Simulation summary

DFT (r2SCAN) gives the ZnSe(001)–Gd interface an interfacial energy γ of -3.16 J/m2. DFT (r2SCAN) gives Lu3Si5 on Si(001), with segregated Sn an interfacial energy γ of 0.91 J/m2. DFT (r2SCAN) gives NiB on 6H-SiC(000-1) an interfacial energy γ of 1.29 J/m2. DFT (r2SCAN) gives ZrB12 on Si(001) an interfacial energy γ of 1.26 J/m2. DFT (r2SCAN) gives VRh3 on 4H-SiC(000-1) an interfacial energy γ of 0.60 J/m2. DFT (r2SCAN) gives the AlN(10-10)–Ru2Si interface an interfacial energy γ of 2.12 J/m2. DFT (r2SCAN) predicts that the CdSe(000-1)–Zr2Si interface has an interfacial energy γ of -0.17 J/m2. DFT (r2SCAN) predicts that ZrGa on AlN(0001) has an interfacial energy γ of 1.94 J/m2. DFT (r2SCAN) predicts that the SiGe(001)–VPt interface has an interfacial energy γ of 0.24 J/m2. DFT (r2SCAN) gives IrSi on Si(001), with segregated Al an interfacial energy γ of 1.08 J/m2. DFT (r2SCAN) gives the InP(001)–ScNi interface an interfacial energy γ of -1.09 J/m2. DFT (r2SCAN) predicts that the 6H-SiC(000-1)–TiIr interface has an interfacial energy γ of 1.41 J/m2. DFT (r2SCAN) gives CaGe on Si(110) an interfacial energy γ of 0.41 J/m2. DFT (r2SCAN) gives the Si(001)–CaSi interface, with segregated Li an interfacial energy γ of 0.37 J/m2. DFT (r2SCAN) gives TiSe on 3C-SiC(110) an interfacial energy γ of 2.53 J/m2. DFT (r2SCAN) predicts that the InP(110)–YSn3 interface has an interfacial energy γ of 0.10 J/m2.